RuCo₂Ni in P4/mmm, tetragonal, neutral V_Ru, cell size N_atoms = 32; r²SCAN+rVV10; density of states within about 0.4 eV of the Fermi energy: 0.870 states/eV per atom; spin polarization near E_F: -36.79 %; total spin magnetic moment of the cell: 47.2 μB; maximum spin magnetic moment on a single atom: 2.081 μB
HfPtSe₃Te in P1, triclinic; optB88-vdW; density of states within about 0.4 eV of the Fermi energy: 0.255 states/eV per atom
CoCu(11-20) slab in R-3m, rhombohedral, t_film = 6.2 Å; r²SCAN+rVV10; net magnetic moment μ: 0.94 Bohr magnetons per atom
TiNiAl5 in Cm; r²SCAN+rVV10; cell volume per atom: 15.0 Å³/atom
ScGeSe(100) slab in P4/nmm, tetragonal, t_film = 7.3 Å; r2SCAN meta-GGA; average nearest-neighbor distance: 2.533 Å; extent of the slab's atomic coordinates along the surface normal: 6.659 Å; minimum interatomic distance: 2.377 Å
CeCoGe3 in I4mm, (100) surface, 4.3 Å film; DFT (PBEsol); density of states within about 0.2 eV of the Fermi energy: 1.264 states/eV per atom
Zr₆ZnN in P-1, triclinic, Nb_Zr (13-fold site), substitution level 1/18; r2SCAN meta-GGA; density of states within about 0.4 eV of the Fermi energy: 0.776 states/eV per atom
Ag₉Cu(110) slab in Pmmm, orthorhombic, t_film = 6.9 Å; HSE06 hybrid DFT (remark: doubtful: it includes the strain energy of another functional's geometry); E_surf: 0.77 J/m2
FePtPdNi in R3m, rhombohedral; EAM (force field); lowest q = 0 optical phonon frequency ν_opt (minus sign if imaginary): 57.26 cm⁻¹
Y₂NBi(100) slab in P4/nmm, tetragonal, t_film = 4.5 Å; r2SCAN meta-GGA; electron affinity χ: 2.64 eV
Cd₂Zn₄SeTe₅ in P1, triclinic; HSE06 hybrid DFT; computed maximum gap around the Fermi energy: 1.454 eV; computed gap between the highest occupied and lowest unoccupied levels: 1.454 eV
Tl₃SeF in P2₁/m, monoclinic; LAK; computed minimum direct energy gap: 1.449 eV
CaV₃O₈(110) slab in C2/m, monoclinic, t_film = 4.7 Å; r2SCAN meta-GGA; net magnetic moment μ: 0.08 Bohr magnetons per atom
ScU₃Re₈ in P3m1, trigonal; DFT (PBEsol); formation energy per atom: 0.03 eV atom⁻¹
HfZrNi2Ge4 in P4mm; optB88-vdW; density of states within about 0.4 eV of the Fermi energy: 0.624 states/eV per atom
RbTlS in P3m1, (11-20) surface, 10.7 Å film; r2SCAN meta-GGA; electron affinity χ: 2.00 eV
TaRuPt₄ in F-43m, cubic; HSE03; density of states within about 0.4 eV of the Fermi energy: 0.520 states/eV per atom; spin polarization near E_F: -30.24 %; maximum spin magnetic moment on a single atom: 1.940 μB
Ti₄NbN₄(100) slab in I4/m, tetragonal, t_film = 13.3 Å; r²SCAN+rVV10; computed bandgap energy: 0.00 eV
hexagonal Sb₂Te in P-3m1, trigonal, S_Te (3-fold site), substitution level 1/12; DFT-LDA (remark: doubtful); density of states within about 0.4 eV of the Fermi energy: 0.166 states/eV per atom
ordered Zr₀.₁₂₅Ti₀.₈₇₅N in Cmmm, orthorhombic, neutral V_N (site 2 of 3), 32 atoms per supercell, pure elements as reference; r2SCAN meta-GGA; defect formation energy: 3.11 eV
TaMoS₃Te in P2/m, monoclinic; r²SCAN+SOC; density of states within about 0.4 eV of the Fermi energy: 0.437 states/eV per atom
YRh₂B₂C(100) slab in I4/mmm, tetragonal, t_film = 5.6 Å; r2SCAN meta-GGA; E_surf: 2.11 J/m2
KMnSbI₆(11-20) slab in P312, trigonal, t_film = 15.1 Å; DFT (PBEsol); electron affinity χ: 3.98 eV
ZnAlGaSe4 in Imma; DFT-LDA; cell volume per atom: 20.7 Å³/atom
W₃ReSe₈ in Pmm2, orthorhombic, Nb_W (site 3 of 3), substitution level 1/6; r²SCAN+D3(BJ); cell parameter a: 3.343 Å; lattice parameter b: 12.75 Å; c-axis length: 5.740 Å; ⟨d_NN⟩ (dopant site, 6-fold coordination): 2.565 Å; ΔV_atom/V_atom: -0.466 %
La₃Au₂Si₄(010) slab in C2/m, monoclinic, t_film = 4.2 Å; DFT (PBEsol); density of states within about 0.2 eV of the Fermi energy: 0.567 states/eV per atom
Cs2Li4AsSb in Pmm2; HISS; computed maximum gap around the Fermi energy: 1.471 eV; computed gap between the highest occupied and lowest unoccupied levels: 1.471 eV
FeRhCo₂N in P2/m, monoclinic, O_N, substitution level 1/6; HSE06 hybrid DFT; density of states within about 0.4 eV of the Fermi energy: 0.245 states/eV per atom; spin polarization near E_F: -71.48 %; total spin magnetic moment of the cell: 46.26 μB; maximum spin magnetic moment on a single atom: 3.384 μB
LaScP in I4/mmm, tetragonal, Lu_Sc, substitution level 1/10; HSE06 hybrid DFT; density of states within about 0.4 eV of the Fermi energy: 0.841 states/eV per atom
Ti₃Br₂Cl₄ in P1, triclinic; rev-vdW-DF2 (remark: doubtful: it relaxed to a cell whose proportions differ from the given one's by over 8%); hole effective mass m_h* harmonically averaged over directions: 1.065 mₑ; E_mix (ref. TiCl₂ and TiBr₂, both R3m): 4.639 meV/atom
Mg6TiO8 in Fm-3m, neutral O vacancy (6-fold site), 30-atom cell, from the pure elements; SevenNet-l3i5+D3(BJ) (machine-learned potential); defect formation energy: 7.98 eV
HfTe in P-6m2; HSEsol; density of states within about 0.2 eV of the Fermi energy: 0.100 states/eV per atom